First-principles data

monoclinic Ge2 Sc2 Se5 (Cm) by DFT-HSE06 => a-axis length 12.41 Å, b lattice parameter 5.522 Å, unit-cell parameter c 8.797 Å, ρ_calc 4.879 g cm⁻³, ⟨dNN⟩ 2.618 Å, cell angle beta (conventional cell) 134.7 deg
(11-20)-oriented trigonal lithium hexafluorozirconate surface, 5.0 Å slab by vdW-DF2 => calculated energy band gap 6.01 eV
spinel magnesium indium selenide, neutral interstitial Se (Se_i), 28-atom cell, chemical potentials of the pure elements by r²SCAN+rVV10 => formation energy 1.51 eV
hexagonal Pt1 V3 Zr2 (P6_3/mmc) by DFT-HSE06 (remark: doubtful: it includes the strain energy of another functional's geometry) => formation energy from the elements -0.48 eV per atom